DFT results

We ran r2SCAN on cubic MgO (Fm3̄m) and found that its net magnetization is 0.0 μB/atom.
We ran r2SCAN+D4 on 2H-WTe₂ and found that its net magnetization is 0.0 μB/atom.
We ran PBEsol on Co3Pt2Ga8 (Cmmm) and found that its net magnetization is 0.0 μB/atom.
When triclinic ordered Ta₀.₅Nb₀.₅Te₂ (P1) is calculated with r2SCAN+D4, the net magnetization is 0.0 μB/atom.
When cubic SrW₄O₁₂ (Im3̄m) is calculated with r2SCAN+U, the net magnetization is 0.0 μB/atom.
When rhombohedral TlScS₂ (R3̄m) is calculated with r2SCAN, the net magnetization is 0.0 μB/atom.
We ran r2SCAN+rVV10 on Zr4GaP (P4/mcc) and found that its net magnetization is 0.0 μB/atom.
When Y2SiTe (Cmcm) is calculated with HSE06, the net magnetization is 0.0 μB/atom.
We ran r2SCAN on tetragonal Zr₂B (P4₂/mnm) and found that its net magnetization is 0.0 μB/atom.
We ran r2SCAN on Sr2Ga3Ge (Fmmm) and found that its net magnetization is 0.0 μB/atom.
We ran r2SCAN+rVV10 on spinel Y₂CdSe₄ and found that its net magnetization is 0.0 μB/atom.
When orthorhombic Ba₂ZrO₃ (Immm) is calculated with r2SCAN+rVV10, the net magnetization is 0.0 μB/atom.
We ran r2SCAN on orthorhombic Sr₇Pb₃N₂ (Cmmm) and found that its net magnetization is 0.0 μB/atom.
We ran HSE06 on monoclinic Na₂CS₃ (C2/c) and found that its net magnetization is 0.0 μB/atom.
We ran r2SCAN+rVV10 on BaCu2SnS4 (Ama2) and found that its net magnetization is 0.0 μB/atom.
We ran r2SCAN+rVV10 on Na2TiTeO6 (R3) and found that its net magnetization is 0.0 μB/atom.
When TiNbS4 (C2/m) is calculated with optB86b-vdW, the net magnetization is 0.0 μB/atom.
We ran r2SCAN on TiVRe2 (Fm-3m) and found that its net magnetization is 0.0 μB/atom.
When AgTaF6 (Fm-3m) is calculated with r2SCAN+rVV10, the net magnetization is 0.0 μB/atom.
We ran r2SCAN+rVV10 on Ruddlesden-Popper Ba₂ZrO₄ (I4/mmm) and found that its net magnetization is 0.0 μB/atom.
When Rb2Sn3O7 (Pnma) is calculated with r2SCAN+rVV10, the net magnetization is 0.0 μB/atom.
We ran r2SCAN on hexagonal Sc₆ZnTe₂ (P6̄2m) and found that its net magnetization is 0.0 μB/atom.
We ran r2SCAN on Sc5As4Te (Immm) and found that its net magnetization is 0.0 μB/atom.
When monoclinic Y₆N₅ (C2/m) is calculated with r2SCAN, the net magnetization is 0.0 μB/atom.
We ran r2SCAN on MgAgSb (I-4c2) and found that its net magnetization is 0.0 μB/atom.
We ran r2SCAN on hexagonal LuPtAs (P6₃/mmc) and found that its net magnetization is 0.0 μB/atom.
When GaPSe4 (P-42c) is calculated with optB86b-vdW, the net magnetization is 0.0 μB/atom.
When cubic Sr₁₆Co₇InNb₈O₄₈ (Fm3̄m) is calculated with r2SCAN+U, the net magnetization is 0.0 μB/atom.
When tetragonal Sr₃TiO₅ (I4/mcm) is calculated with r2SCANh, the net magnetization is 0.0 μB/atom.
We ran r2SCAN on tetragonal Y₃Sb₂Te (I4/mmm) and found that its net magnetization is 0.0 μB/atom.
We ran HSE06 on La17YSc6O36 (P1) and found that its net magnetization is 0.0 μB/atom.
We ran r2SCAN on tetragonal Hf₂TaSi₂ (P4/mbm) and found that its net magnetization is 0.0 μB/atom.